When the band of the antisymmetric N-C stretch of CH3 bonded to N (the higher in wavenumber of 2 such; one mode per cell) at the reacting site after the step O-H* + SiMe2(NMe2)2 → O-SiMe(NMe2)2* + CH4 on a-SiO2 with 4.1 surface OH sites per nm² (cell area 1.5 nm²) is calculated with r²SCAN+rVV10 (remark: not checked against measurements; one small patch, and a learned potential made the glass; the product may have lower forms), the IR band intensity per simulation cell (electric field along the surface normal) is 39 km/mol.
When Si on Hf's site next to a vacancy of O in HfO2 [Pca21] (charge +2, at a 3-fold site of O, C1 symmetry, local vibrational mode: the 2nd highest of 2, mainly a stretch of O-Si) is calculated with PBEsol at r²SCAN's lattice (remark: its lab check passed, but had no case like this; the structure may be metastable in r2SCAN; may lie within the host's longitudinal optical band), the vibrational frequency in the harmonic approximation is 798 1/cm.
When the loss of one H atom from adsorbed N2H4 to the Ru(0001) surface, leaving NH2NH* and H*, at a fluorine precoverage of 11.8 atoms per nm² (surface cell area 1.02 nm²) is calculated with rev-vdW-DF2 (remark: this method missed its lab check on clean surfaces' barriers; the barrier may be too high, as the path starts above the reactants' lowest state; any barrier to entering the layer is left out), the apparent activation energy relative to the gas-phase reactant is -0.78 eV.
When the Zn-Zn pair (ZnAl–ZnAl) in corundum (Al2O3) (charge -1, spin 1/2, about C1 symmetry, nucleus: O with 3 Al at 1.82 to 1.95 Å and 1 Zn at 2.15 Å, 2.78 Å from the atom with the most spin) is calculated with r²SCAN on HSE06 geometries (remark: HSE06, which gave the structure, may spread the hole too far; in a test radical the isotropic part was over 25% off the all-electron value), the isotropic ¹⁷O hyperfine constant A_iso is -12.9 MHz and the uniaxial hyperfine constant b of the oxygen-17 nucleus (A∥ = a + 2b) is -12.9 MHz.